Formula & Symmetry & Functional & Remark & Mean atomic volume [Å³/atom] \\
\hline
MnGa & I-4m2 & GGA-PBEsol & not the ground state & 13.9 \\
InGa2BAs4 & R3m & GGA-PBEsol & - & 21.7 \\